First-principles data

ZnY6Ag (space group P-6m2) / PBE / density 5.347 g/cm³ / mean distance to the nearest neighbour 3.283 Å / lattice constant a 6.886 Å / lattice constant c 5.343 Å / mean distance from the Zn site to its 12 nearest neighbours 3.362 Å
Li2Ga5 (space group P4/mbm) / r2SCAN / density 5.263 g/cm³ / mean distance to the nearest neighbour 2.694 Å / lattice constant a 9.017 Å / lattice constant c 2.813 Å / mean distance from the Ga site to its 10 nearest neighbours 2.777 Å
hexagonal Ta5P6 (space group P63/mcm, No. 193) / PBEsol / density 10.09 g/cm³ / mean distance to the nearest neighbour 2.485 Å / lattice constant a 5.976 Å / lattice constant c 11.61 Å / mean distance from the P site to its 5 nearest neighbours 2.504 Å
AlB2-type WB2 (space group P6/mmm, No. 191) / PBE / density 12.85 g/cm³ / mean distance to the nearest neighbour 1.970 Å / lattice constant a 3.021 Å / lattice constant c 3.361 Å / mean distance from the W site to its 12 nearest neighbours 2.422 Å; vs observed: a = 3.02, c = 3.05 Å (AlB2 type); WB2 (hexagonal): density 12.75 g/cm³
hexagonal Na3As (space group P63/mmc, No. 194) / PBEsol / density 2.424 g/cm³ / mean distance to the nearest neighbour 2.935 Å / lattice constant a 5.037 Å / lattice constant c 8.970 Å / mean distance from the As site to its 11 nearest neighbours 3.122 Å; vs observed: density 2.36 g/cm³, a = 5.1, c = 9 Å (DO18)
wurtzite GaN, starting from the wurtzite structure / PBE+D3(BJ) / density 6.031 g/cm³ / mean distance to the nearest neighbour 1.954 Å / lattice constant a 3.197 Å / lattice constant c 5.209 Å / shortest distance from Ga to another atom 1.954 Å; vs observed: density 6.15 g/cm³ (wurtzite, 300 K), a = 3.189, c = 5.185 Å (hexagonal)
δ-Ni2Al3 / PBE / density 4.744 g/cm³ / mean distance to the nearest neighbour 2.444 Å / lattice constant a 4.042 Å / lattice constant c 4.906 Å / mean distance from the Ni site to its 11 nearest neighbours 2.553 Å; vs observed: density 4.787 g/cm³ (X-ray), a = 4.04 Å (δ, hP5)
orthorhombic Sb2S3 (space group Immm, No. 71) / PBEsol / density 5.133 g/cm³ / mean distance to the nearest neighbour 2.710 Å / lattice constant a 3.687 Å / lattice constant b 5.484 Å / lattice constant c 21.74 Å / mean distance from the S site to its 6 nearest neighbours 2.831 Å; vs observed: Sb2S3 (orthorhombic, Pnma): density 4.6 g/cm³